freestanding Hf0.5Zr0.5O2 membrane with (101) faces and 12 cation layers, derived from the polar oIII polymorph (Pca2_1), P ∥ c, alternating Hf/Zr planes, 3 H2O(ads) per face and 1 H⁺ moved (P+ face → P− face) per 37 Å² by r2SCAN+rVV10 (remark: not checked against measurements) → spacing between cation layers 7 and 8 (counted from the polarization's positive face) 1.813 Å, spacing between cation layers 8 and 9 (counted from the polarization's positive face) 1.821 Å, spacing between cation layers 9 and 10 (counted from the polarization's positive face) 1.805 Å, spacing between cation layers 10 and 11 (counted from the polarization's positive face) 1.840 Å, spacing between cation layers 11 and 12 (counted from the polarization's positive face) 1.746 Å
freestanding ZrO2 membrane with (011) faces and 8 cation layers, derived from the polar oIII polymorph (Pca2_1), polar axis along c, clean surfaces, labeled by the as-cut polarization by r2SCAN+rVV10 (remark: not checked against measurements; the film left that phase as it relaxed, and what it became depends on the search) → spacing between cation layers 7 and 8 (counted from the polarization's positive face) 1.133 Å
a free-standing (011) film of 8 cation layers cut from polar orthorhombic (Pca21) HfO2, polar axis c, at -1.5% biaxial strain, bare, faces named by its polarization as cut by r2SCAN+rVV10 (remark: not checked against measurements; the film left that phase as it relaxed, and what it became depends on the search) → spacing between cation layers 7 and 8 (counted from the polarization's positive face) 1.176 Å